Computed values

Q: What does r2SCAN+U give for Cu$_{4}$Mo$_{5}$O$_{17}$ (No. 2)?
A: The magnetic moment is 0.00 μB/atom.

Q: What does r2SCAN+U give for SnVO(PO$_{4}$) (No. 2)?
A: The magnetic moment is 0.00 μB/atom.

Q: What does r²SCAN give for Sc4GeS2 (I41/amd)?
A: The magnetic moment is 0.00 μB/atom.

Task: estimate the r²SCAN result for Ta4NiGa (P4/mcc).
Answer: magnetic moment 0.00 μB/atom

Task: estimate the r²SCAN result for SrMn$_{2}$Sb$_{2}$ (No. 139).
Answer: magnetic moment 0.00 μB/atom

Q: What does r²SCAN give for Fe8Pt (I4/mmm)?
A: The magnetic moment is 2.49 μB/atom.

Task: estimate the r²SCAN result for BiCrTeO6 (P-31c).
Answer: magnetic moment 0.00 μB/atom

Task: estimate the HSE result for LaMoN$_{3}$ (No. 161).
Answer: magnetic moment 0.00 μB/atom

Q: What does r2SCAN+rVV10 give for HgInAsSe (No. 115)?
A: The magnetic moment is 0.00 μB/atom.

Task: estimate the r²SCAN result for LiFe2I6 (C2/c).
Answer: magnetic moment 0.00 μB/atom

Q: What does r²SCAN give for Hf3Pt3Sb4 (I-43d)?
A: The magnetic moment is 0.00 μB/atom.

Q: What does r²SCAN give for Hf$_{5}$BN$_{4}$ (No. 87)?
A: The magnetic moment is 0.00 μB/atom.

Q: What does r2SCAN+rVV10 give for NbW$_{4}$ (No. 166)?
A: The magnetic moment is 0.00 μB/atom.

Task: estimate the r²SCAN result for CuSn$_{2}$As$_{3}$ (No. 9).
Answer: magnetic moment 0.00 μB/atom

Q: What does r²SCAN give for Sm$_{3}$IrGe$_{2}$ (No. 62) (remark: 4f moments left out)?
A: The magnetic moment is 0.00 μB/atom.

Task: estimate the r²SCAN result for B19 MoPt.
Answer: magnetic moment 0.00 μB/atom

Q: What does r2SCAN+U give for CaMn$_{2}$F$_{6}$ (No. 136)?
A: The magnetic moment is 0.00 μB/atom.

Q: What does r²SCAN give for Ca$_{5}$Te$_{4}$S (No. 71)?
A: The magnetic moment is 0.00 μB/atom.

Task: estimate the r²SCAN result for Mn$_{3}$CoGe (No. 198) (remark: the magnetic order is undecided).
Answer: magnetic moment 1.63 μB/atom

Task: estimate the r2SCAN+U result for Y$_{2}$Cu$_{2}$O$_{5}$ (No. 62).
Answer: magnetic moment 0.00 μB/atom

Q: What does r2SCAN+rVV10 give for TiSn$_{2}$O$_{4}$ (No. 135)?
A: The magnetic moment is 0.00 μB/atom.

Q: What does r²SCAN give for Sc$_{4}$TaN$_{5}$ (No. 71)?
A: The magnetic moment is 0.00 μB/atom.

Task: estimate the HSE result for Sr$_{4}$V$_{4}$O$_{11}$ (No. 6).
Answer: magnetic moment 0.00 μB/atom

Q: What does r²SCAN give for Hf$_{4}$Ir$_{7}$Si$_{6}$ (No. 229)?
A: The magnetic moment is 0.00 μB/atom.

Q: What does r2SCAN+rVV10 give for Rb$_{2}$InGe$_{4}$As$_{7}$ (No. 8)?
A: The magnetic moment is 0.00 μB/atom.

Task: estimate the r2SCAN+U result for CrAsO$_{4}$ (No. 62) (remark: the magnetic order is undecided).
Answer: magnetic moment 0.50 μB/atom

Task: estimate the r²SCAN result for Li$_{2}$BaGa$_{2}$Ge$_{2}$ (No. 166).
Answer: magnetic moment 0.00 μB/atom

Q: What does r²SCAN give for 312 MAX phase Ti$_{3}$GeC$_{2}$?
A: The magnetic moment is 0.00 μB/atom.

Q: What does r²SCAN give for CaSc$_{2}$O (No. 166)?
A: The magnetic moment is 0.00 μB/atom.

Q: What does optB86b-vdW give for HfHg (No. 129)?
A: The magnetic moment is 0.00 μB/atom.

Q: What does GGA-PBEsol give for ZrTi$_{2}$H$_{4}$ (No. 227)?
A: The magnetic moment is 0.00 μB/atom.

Q: What does r²SCAN give for Cu3Ag (P4/nmm)?
A: The magnetic moment is 0.00 μB/atom.